aluminum-doped SiGe (F-43m) with a dopant concentration of 7.3×10²⁰ atoms/cm³ (3.12% of the silicon replaced), ordered alloy, periodic array of neutral dopants, at the undoped r2SCAN lattice; r2SCAN (remark: not checked against measurements); ⟨Δa/a⟩ expected on full cell relaxation 0.109 %; dopant lattice expansion coefficient β = (Δa/a)/N 1.48 Å3; calculated lattice-strain component of ΔEg upon doping 0.005 eV
the reaction Al(CH3)3* + TaI5* → Al(CH3)3I* + TaI4* on Al-terminated Al3Ta(110); r2SCAN+rVV10//rev-vdW-DF2 (remark: this method puts whole depositions too far uphill); reaction energy at infinite separation of the adsorbed species -0.55 eV
zincblende AlN with 8.33% Sc cation substitution, stress-free, one quasi-random Al44Sc4N48 cell; HSE06 on r2SCAN+rVV10 geometries (remark: not checked against measurements); relative energy with respect to the wurtzite phase 64.8 meV per formula unit
unpassivated, adsorbate-free Si(001) surface, 2×1, reaction P (adatom) + Si (top layer) → P (top layer) + Si (adatom) (an adatom's exchange into the top layer), 2.36 nm² cell; r2SCAN+rVV10 (remark: not checked against measurements; a bare dimer is flat rather than buckled in some state; the path was followed in a higher electronic state); reaction energy 0.44 eV
β-phase Ga2O3(010) with an amorphous SiO2 overlayer, mean line of the regular Ga atoms inside the β-Ga2O3 in a stack; PBEsol ΔSCF on HSE06 geometries (remark: one small model of the interface); difference of the Ga 2p binding energy from that of gaseous GaCl3 (the solid's counted from the valence band maximum of β-Ga2O3, and the gas's from the vacuum level) -10.48 eV
α-quartz SiO2, (C_Si + S_O) complex, charge +1, C1 symmetry, local vibrational mode: the 2nd highest of 2; PBEsol at r2SCAN's lattice (remark: its lab check passed, but had no case like this); harmonic frequency ω 1437 1/cm
CH2NH* dissociation to CH2N* + H* at the (0001) surface of ruthenium; r2SCAN+rVV10//rev-vdW-DF2 (remark: not checked against measurements); reaction energy at infinite separation of the adsorbed species -0.77 eV
amorphous InGaZnO4 of low density (5.24 g/cm³), Ga atom (bonded to 4 O; 3.29 Å from the defect) at interstitial H (charge -1; as a hydroxyl; nearest metals Zn at 2.6 Å, In at 2.7 Å, In at 2.7 Å, Ga at 3.0 Å and Ga at 3.3 Å); HSE06 on r2SCAN geometries (remark: such values missed their lab check; a learned potential made the glass; metals trap two of the electrons, and in HSE06 such forms are almost never as stable as charge +1; includes a lasting rearrangement of the glass); ⁷¹Ga quadrupole coupling C_Q (eQV_zz/h) -15.5 MHz
near-interfacial dangling bond on a C atom that replaces a top-layer Si and bonds to three other C atoms in SiO2-covered polar-face 4H-SiC (model 4), 0.9 Å into the 4H-SiC from interface 1, the Si face, (0001), of 4H-SiC against SiO2, total charge 0, reaction: C-H + HF → C-F + H2; HSE06 + transition-state theory with a kT/h prefactor (remark: one path at one site in one model; an end point may not be fully relaxed; more than one step, with one saddle converged; a lower spin state wasn't relaxed; not checked against measurements); common logarithm of the forward rate coefficient in s⁻¹, with zero-point correction, at 125 °C -36.2; common logarithm of the forward rate coefficient in s⁻¹, with zero-point correction, at 400 °C -15.9; log10 of the reverse-reaction rate per second with zero-point vibrational energy correction, 125 °C -25.8; log10 of the reverse-reaction rate per second with zero-point vibrational energy correction, 400 °C -9.7
monoclinic ZrO2, space group P21/c, with Lu on 6.25% and Nb on 6.25% of cation sites, stress-free, one quasi-random Zr28Lu2Nb2O64 cell; r2SCAN+rVV10 (remark: not checked against measurements); one third of the trace of the optical dielectric tensor 4.95
ZnSe (space group F-43m), slip by 1/2[1-10] on (111), in the shuffle set, with 2×10²⁰ free holes per cm³; r2SCAN; magnitude of the slip displacement vector 4.007 angstrom
gas-phase reaction between OsO4 and SiH4 yielding the addition product OsH(O)3(SiH3O); PBE0-D3(BJ)//ωB97X-D3(BJ) (remark: not checked against measurements); ΔH‡(298 K) relative to separated reactants on the singlet surface 125.7 kJ mol⁻¹